Computed values

According to rSCAN, Ge3SnSi4 (space group Cm) (remark: doubtful: it includes the strain energy of another functional's geometry) has a ΔH_mix relative to Ge3Si5 (I-42m) and Ge3Sn5 (I-42m) of 32.80 meV per atom.

According to OFR2, Ge3Sn4Si (space group I-42m) (remark: doubtful: it includes the strain energy of another functional's geometry) has a ΔH_mix relative to Ge3Si5 (I-42m) and Ge3Sn5 (I-42m) of 26.31 meV per atom.